Calculated properties

PBEsol ΔSCF on r2SCAN+rVV10 geometries predicts that a surface Al atom (bonded to 6 Ru and 3 Al, and to C and S of the adsorbate; 0.2 Å below the adsorbate-free surface's top heavy atom) beside reacted thiophene (rearranged) on bare (110) face of RuAl (surface coverage 1.00 nm⁻²) (remark: its lab check passed, but had no case like this; other products may be lower) has a core-level Al 2p3/2 binding-energy shift (relative to the substrate's own line) of 0.51 eV. PBEsol ΔSCF on r2SCAN+rVV10 geometries predicts that an Al atom (bonded to 3 C, and to N of the surface) of intact adsorbed AlMe3 on (3NH$_{2}$ + NH$_{3}$)/AlN(0001) with one adsorbate on each top-layer Al (surface coverage 1.00 nm⁻²) (remark: its lab check passed, but had no case like this; the slab has an unscreened polarization field; the slab's own field lowers the top's lines by roughly 0.55 eV against the substrate's) has a core-level Al 2p3/2 binding-energy shift (relative to the substrate's own line) of -1.06 eV. HSE06 ΔSCF on r2SCAN+rVV10 geometries gives an Al atom (in C2H6Al; bonded to 2 C, and to 2 O of the surface) of reacted AlMe3 (split into C2H6Al (on Al and O) and CH3 (on Al)) on clean amorphous Al$_{2}$O$_{3}$ surface (surface coverage 0.90 nm⁻²) (remark: not checked against measurements; one small patch, and a learned potential made the glass; other products may be lower) a core-level Al 2p3/2 binding-energy shift (relative to Al bonded to 3 C in gaseous AlMe3) of 0.70 eV. r2SCAN ΔSCF on r2SCAN+rVV10 geometries gives a surface Al atom (bonded to 6 Ni and 4 Al, and to Zn of the adsorbate; level with the adsorbate-free surface's top heavy atom) beside reacted ZnMe2 (split into CH3Zn (on Al and Ni) and CH3 (on Al and Ni)) on bare (110) face of NiAl (surface coverage 1.08 nm⁻²) (remark: its lab check passed, but had no case like this; other products may be lower) a core-level Al 2p3/2 binding-energy shift (relative to the substrate's own line) of -0.12 eV, an initial-state part of the Al 2p3/2 shift (relative to the substrate's own line) of 0.09 eV and a final-state (screening) part of the Al 2p3/2 shift (relative to the substrate's own line) of -0.21 eV.